Simulation summary

crystal  system  theory  remark  result
CH2CO(a) → CH2C(a) + O(a) on the Ru(0001) facet  -  optB88-vdW//rev-vdW-DF2  the same calculation in rev-vdW-DF2 missed its lab check  activation barrier relative to the adsorbed reactant 1.01 eV; energy of the activated complex relative to the reactant in the gas phase -0.99 eV
SiH3OCH(CH2N(CH3)2)(CH3)* → SiH3* + dmap* on the Ni/Si-terminated NiSi(111) surface  dmap: 1-dimethylamino-2-propoxide  r2SCAN+rVV10//rev-vdW-DF2  the same calculation in rev-vdW-DF2 missed its lab check; the path may rise further; it probably has a faster way to split; only an estimate, as no saddle converged  activation barrier relative to the adsorbed reactant 0.41 eV; energy of the activated complex relative to the reactant in the gas phase -0.88 eV
the reaction MoCp2* → Mo(cyclo[CCHCHCHCH])(Cp)* + H* on Si-terminated tetragonal MoSi2(112)  -  RPBE//rev-vdW-DF2  the barrier may be too low, as DFT didn't follow the whole path  activation barrier relative to the adsorbed reactant 1.48 eV
reaction MoCp2Cl* → MoCp2* + Cl* on Mo(110)  -  rev-vdW-DF2  this method missed its lab check; the barrier may be far too high, as the path may not begin at the reactant's lowest pose  activation barrier relative to the adsorbed reactant 0.66 eV
dissociation of adsorbed Cp into adsorbed cyclo[CCHCHCHCH] and an adsorbed H atom on Ir(111)  -  r2SCAN+rVV10//rev-vdW-DF2  the same calculation in rev-vdW-DF2 missed its lab check  activation barrier relative to the adsorbed reactant 1.15 eV
CHNH* dissociation into CH* and NH* on Rh(111)  -  optB88-vdW//rev-vdW-DF2  the same calculation in rev-vdW-DF2 missed its lab check  activation barrier relative to the adsorbed reactant 1.08 eV
dissociation of adsorbed cyclo[CH(SiCl3)CHCHCHCH] into adsorbed Cp and adsorbed SiCl3 on Ru/Si-terminated CsCl-type RuSi(110)  -  r2SCAN+rVV10//rev-vdW-DF2  the same calculation in rev-vdW-DF2 missed its lab check  activation barrier relative to the adsorbed reactant 1.98 eV; energy of the activated complex relative to the reactant in the gas phase 0.44 eV
CH3C(C)CH2* dissociation to CH2CC* + CH3* on RuAl(100)-Al  -  r2SCAN+rVV10//rev-vdW-DF2  the same calculation in rev-vdW-DF2 missed its lab check; a stray imaginary mode, so a lower structure may lie near  activation barrier relative to the adsorbed reactant 1.42 eV
CH3C(CH)NC(CH3)NC(CH2)CH2(a) → CH3C(C)NC(CH3)NC(CH2)CH2(a) + H(a) on the Cu(111) facet  -  r2SCAN+rVV10//rev-vdW-DF2  the same calculation in rev-vdW-DF2 missed its lab check  activation barrier relative to the adsorbed reactant 1.67 eV
the reaction SiHOCH3* → CH3O* + SiH* on Si-terminated TaSi2(10-12)  -  RPBE//rev-vdW-DF2  the surface itself rearranges  activation barrier relative to the adsorbed reactant 0.24 eV
the reaction Mo(NH3)(CO)* → Mo(CO)* + NH3* on Mo/N-terminated β-Mo2N(001)  -  optB88-vdW//rev-vdW-DF2  the same calculation in rev-vdW-DF2 missed its lab check  activation barrier relative to the adsorbed reactant 1.13 eV
the reaction TiBr* → Ti* + Br* on Si-terminated C54-TiSi2(111)  -  RPBE//rev-vdW-DF2  the top lies below the separated reactants or products  activation barrier relative to the adsorbed reactant 0.97 eV
reaction Zr(CH3)Cp2* → Zr(CH3)(Cp)* + (Cp)* on Si-terminated ZrSi2(021) (axes c < a < b)  -  r2SCAN+rVV10//rev-vdW-DF2  the same calculation in rev-vdW-DF2 missed its lab check; DFT didn't follow the whole path; further bonds break past the saddle  activation barrier relative to the adsorbed reactant 0.83 eV
CHNH2* fragmentation step giving NH2* + CH* on an IrAl(110) slab with an Al/Ir mixed termination  -  RPBE//rev-vdW-DF2  -  activation barrier relative to the adsorbed reactant 1.18 eV
the reaction CH3O* → CH3* + O* on N/Ti-terminated TiN(100)  -  r2SCAN+rVV10//rev-vdW-DF2  the same calculation in rev-vdW-DF2 missed its lab check; a structure isn't fully relaxed  activation barrier relative to the adsorbed reactant 2.01 eV
CHCHCHCCH* dissociation to CHCHCHC* + CH* on CoSi2(111)-Si  -  r2SCAN+rVV10//rev-vdW-DF2  the same calculation in rev-vdW-DF2 missed its lab check; the surface itself rearranges  activation barrier relative to the adsorbed reactant 2.32 eV